DFT results

Calculations on a surface O atom (bonded to 2 Zr, and to Si of the adsorbate; 0.1 Å above the adsorbate-free surface's top heavy atom) beside reacted SiMe3Cl (split into C3H9Si (on O) and Cl (on Zr)) on clean (001)-oriented monoclinic ZrO2 surface (adsorbed at a surface density of 0.93 × 10¹⁴ per cm²) with r2SCAN ΔSCF on r2SCAN+rVV10 geometries (remark: its lab check passed, but had no case like this; the surface is metastable, as it has a lower form; other products may be lower) yield a binding energy Eb of the oxygen 1s level with respect to the vacuum level of the surface without adsorbates (calibrated to one measured line) of 536.43 eV, an O 1s binding energy shift relative to the substrate peak of 0.75 eV, an initial-state component of the O 1s binding energy shift with respect to the substrate line of 0.16 eV and a final-state (screening) contribution to the O 1s binding energy shift from the substrate line of 0.59 eV. With PBEsol ΔSCF on r2SCAN+rVV10 geometries, we obtain for a surface O atom (bonded to 2 Hf, and to Si of the adsorbate; 0.1 Å above the adsorbate-free surface's top heavy atom; one of 2 alike) beside the adsorbed product of the step SiCl3* → SiCl2* + Cl* (earlier: Si2Cl6 dissociates at its bond to SiCl3; SiCl3 = trichlorosilyl) on clean (-111)-oriented monoclinic HfO2 surface (adsorbed at a surface density of 0.76 × 10¹⁴ per cm²) (remark: its lab check passed, but had no case like this; the product may have lower forms) a binding energy Eb of the oxygen 1s level with respect to the vacuum level of the surface without adsorbates (calibrated to one measured line) of 536.85 eV and an O 1s binding energy shift relative to the substrate peak of 1.19 eV. Calculations on a surface O atom (bonded to H and 2 Al, and to Al of the adsorbate; donating 2 H bonds to O; level with the adsorbate-free surface's top heavy atom; one of 3 alike) beside intact adsorbed Al2Cl6 on (0001)-oriented α-Al2O3 with its surface hydroxylated to 15.3 bridging OH per nm² (adsorbed at a surface density of 0.73 × 10¹⁴ per cm²) with HSE06 ΔSCF on r2SCAN+rVV10 geometries (remark: its lab check passed, but had no case like this; partly dissociated, with a bond stretched by over 18%) yield a binding energy Eb of the oxygen 1s level with respect to the vacuum level of the surface without adsorbates (calibrated to one measured line) of 536.41 eV and an O 1s binding energy shift relative to the substrate peak of 2.26 eV. Calculations on a surface O atom (bonded to H and 2 La, and to Zr of the adsorbate; level with the adsorbate-free surface's top heavy atom; one of 2 alike) beside the adsorbed product of the step O-Zr(C5H5)(NMe2)2* + H2O → O-Zr(C5H5)(NMe2)(OH)* + HNMe2 (earlier: ZrCp(NMe2)3 binds at O-H and loses NMe2 as HNMe2) on hydroxylated hexagonal La2O3(0001) (10.0 OH/nm²) (adsorbed at a surface density of 0.83 × 10¹⁴ per cm²) with r2SCAN ΔSCF on r2SCAN+rVV10 geometries (remark: its lab check passed, but had no case like this; one of several forms of this termination; the surface is metastable, as it has a lower form; the product may have lower forms; a little less sure, as it converged slowly) yield a binding energy Eb of the oxygen 1s level with respect to the vacuum level of the surface without adsorbates (calibrated to one measured line) of 534.47 eV.